First-principles data

Formula & Space group & Functional & Remark & Configurational energy relative to the ordered P-62m structure containing 0% unlike pairs [meV atom⁻¹] \\
\hline
MnGa2Al6 & P-62c & HISS & doubtful: it includes the strain energy of another functional's geometry & 112.6 \\